formula, space group, system, functional, remark, highest Γ-point phonon frequency [cm^-1]
GaInO3, "R3c, no. 161", biaxially strained by +0.75% in the (0001) plane, r2SCAN, without LO-TO splitting, 647
AlScN2, "P4/nmm, no. 129", -, PET-OMAD-S (machine-learned potential), without LO-TO splitting, 765